Calculated properties

We ran PBEsol ΔSCF on r2SCAN+rVV10 geometries on a surface Si atom (bonded to 3 Si, and to Ru of the adsorbate; 1.4 Å below the adsorbate-free surface's top heavy atom) beside reacted RuO4 (split into O2Ru (on Si) and 2 × O (on Si)) on H-covered Si(100)-p(2×1) with all dimers doubly occupied (one H per dimer Si) (surface coverage 0.85 nm⁻²) (remark: its lab check passed, but had no case like this; other products may be lower) and found that its binding energy Eb of the silicon 2p3/2 level with respect to the vacuum level of the surface without adsorbates (calibrated to one measured line) is 103.61 eV and its XPS chemical shift of Si 2p3/2 from the substrate component is -0.38 eV.